Computed values

At the ωB97M-V without VV10//ωB97X-D3(BJ) level, gaseous TiF(OH)3 (name: fluorotrihydroxotitanium) shows a dipole moment of 3.46 D.
At the optB88-vdW//rev-vdW-DF2 level, CH₃Cl on Si-terminated NiSi₂(111) (remark: the same calculation in rev-vdW-DF2 missed its lab check on binding energies) shows a harmonic free energy of adsorption at 10 Pa (200 °C) of 0.70 eV, a harmonic free energy of adsorption at 10 Pa (300 °C) of 0.89 eV and a harmonic free energy of adsorption at 10 Pa (400 °C) of 1.08 eV.
According to DFT (r2SCAN), an O atom (neighbours Ga at 1.92 Å (which has 4 O), In at 2.16 Å (5 O), In at 2.26 Å (5 O), In at 2.49 Å (5 O); 2.73 Å from the defect) at an O vacancy holding one H (charge +1; as H on metal; the missing O was bonded to 2 In, 1 Ga and 1 Zn; nearest metals Ga at 2.0 Å, In at 2.0 Å, In at 2.5 Å, Zn at 2.8 Å and Zn at 3.5 Å) in low-density a-InGaZnO₄ model with ρ = 4.75 g·cm⁻³ (remark: not checked against measurements; a learned potential made the glass; without the cell's charged background, about 0.2 eV higher per unit of positive charge; with the core hole its sign may differ) has an initial-state O 1s binding-energy shift (relative to its element's mean in the defect-free film) of 1.00 eV and an initial-state O 1s binding-energy shift (relative to the same atom without the defect) of 0.68 eV.
According to scalar-relativistic r2SCAN, an isolated pair of neutral Ca and Au atoms (lowest electronic state found) has a highest occupied orbital energy (2.2 Å apart) of -3.30 eV.
At the PBE0-D3(BJ)//ωB97X-D3(BJ) level, the gas-phase dissociation SiCpF → SiF + Cp (remark: not checked against measurements) shows a bond dissociation energy at 0 K of 3.31 eV.
At the r2SCAN on HSE06 geometries level, a N-for-O substitution (NO) in monoclinic HfZrO₄ (No. 7) (polar orthorhombic phase, Hf and Zr in alternate (001) planes, charge 0, spin 1/2, on the O site with 2 Hf and 1 Zr at a mean 2.11 Å, about C1 symmetry, nucleus: O with 2 Hf at 2.04 to 2.16 Å and 1 Zr at 2.15 Å, 2.67 Å from the atom with the most spin) (remark: this charge is never the stable one) shows a quadrupole coupling eQVzz/h of ¹⁷O of 1.57 MHz and a net spin on the atom (in its Voronoi cell) of 0.049 electrons.
According to DLPNO-CCSD(T)/CBS//B3LYP-D4 plus ωB97M-V/SMD solvation, the aqueous cleavage of the Si-O bond of Si(OSiH3)F2-OSiH3 (a cluster model of SiO2) by acid hydrolysis with H3O⁺ (3 further explicit waters, etchant at 1 mol/L, associative path) (remark: this method missed its lab check; probably too high, as the hydronium must stay beside the bond) has a Gibbs energy of the third transition state relative to the separated reactants (H transfer, 25 °C) of 87.7 kJ/mol, a Gibbs energy of the fourth intermediate relative to the separated reactants (adduct, 25 °C) of 86.4 kJ/mol, a Gibbs energy of the fifth intermediate relative to the separated reactants (adduct, 25 °C) of 83.7 kJ/mol, a Gibbs energy of the fourth transition state relative to the separated reactants (Si-O breaks, 25 °C) of 90.6 kJ/mol and a Gibbs energy of the product complex relative to the separated reactants (25 °C) of 60.3 kJ/mol.
According to ωB97M-V//ωB97X-D3(BJ), the gas-phase dissociative electron attachment e⁻ + RuMe2 → RuMe⁻ + CH3 (remark: not checked against measurements; spin-contaminated) has a thermochemical threshold energy at 0 K of 1.61 eV.
According to r2SCAN on HSE06 geometries, a Cu-for-Hf substitution (CuHf) in monoclinic HfO₂ (charge +1, spin 1, about C1 symmetry, nucleus: Hf with 7 O at 2.03 to 2.32 Å, 2.32 Å from the atom with the most spin) (remark: hardly checked against measurements for such a metal; a lower, rearranged state exists; the ground state is unsure; the isotropic part lacks core polarization) has an isotropic ¹⁷⁷Hf hyperfine coupling a of -15.6 MHz and an axial ¹⁷⁷Hf hyperfine coupling b (A∥ = a + 2b) of 0.36 MHz.
At the r2SCAN+rVV10 level, a surface Al atom (bonded to 6 Ru and 2 Al, and to Hf of the adsorbate; 0.3 Å below the adsorbate-free surface's top heavy atom) beside intact adsorbed HfCl4 on clean RuAl(110) surface (adsorbed at an areal density of 1.00/nm²) (remark: at best metastable, as a reacted form is lower) shows a shortest bond length Al-Ru of 2.38 Å, a longest bond length Al-Ru of 2.59 Å, a bond length Al-Al of 2.72 Å and a bond length Al-Hf (to the adsorbate) of 2.57 Å.
At the PBE0-D3(BJ)//ωB97X-D3(BJ) level, the gas-phase ion-pair dissociation e⁻ + GaFBr₂ → GaBr₂⁺ + F⁻ + e⁻ (remark: not checked against measurements) shows a thermochemical threshold energy at 0 K of 9.57 eV.
At the DFT (r2SCAN) level, V_O with added N near the a-Al₂O₃/a-InGaZnO₄ interface (distance from interface 2 into the amorphous Al₂O₃: 1.4 Å) (remark: one site in one model; a nearby site is lower; a lower state of another sort isn't counted; a lower structure may be missing; not checked against measurements) shows a passivation reaction energy (negative if exothermic) exchanging atoms with N2 molecules (Fermi level at mid-gap of amorphous InGaZnO4) of 2.27 eV and a passivation reaction energy (negative if exothermic) from NH3, releasing 3/2 H2 (Fermi level at mid-gap of amorphous InGaZnO4) of 3.26 eV.
According to r2SCAN-D4//ωB97X-D3(BJ), the gas-phase dissociative electron attachment e⁻ + Ta(vinyl)Cl4 → TaCl4 + C2H3⁻ (remark: not checked against measurements) has a thermochemical threshold energy at 0 K of 2.18 eV.
According to HISS, an N vacancy with added F near the interface of SiO2 on the polar faces of GaN (1.3 Å into the GaN from interface 1, the Ga face, (0001), of GaN against SiO2) (remark: one site in one model; the defect moves or rebonds away from this site; includes a wider rearrangement of the stack; its rebonding leaves an atom further out short of a bond; its depth differs with its charge; not checked against measurements) has a binding energy (positive if bound) relative to a free F atom (charge +2 before and after) of 4.54 eV, a binding energy (positive if bound) relative to a free F atom (Fermi level at the VBM of GaN) of 2.11 eV and a binding energy (positive if bound) relative to a free F atom (Fermi level at mid-gap of GaN) of 4.14 eV.
According to r2SCAN+rVV10, the reaction AcOH → C2H3O2* + H* (AcOH = acetic acid) on AlN(0001) with 3/4 ML NH₂ and 1/4 ML NH₃ on the top-layer Al atoms (supercell area of 1.00 nm²) (remark: the polar slab has an unscreened field) has a length of the new H-N bond in the product of 1.05 Å.
At the HSE06 (partly with r2SCAN force constants) + T-matrix and Boltzmann transport level, a Rh-for-C substitution (RhC) in 3C-SiC (defect charge +1, carrier-phonon scattering not included) (remark: the same calculation in r2SCAN missed its lab check on dopants that give free carriers; the defect's scattering is probably a little low; may not be converged in the phonon mesh; from a small supercell, whose images affect the defect strongly) shows a threshold defect concentration (lowering the lattice thermal conductivity at 300 K by 10%) of 4.5e+18 cm⁻³ and a threshold defect concentration (lowering the lattice thermal conductivity at 300 K by 50%) of 5.7e+19 cm⁻³.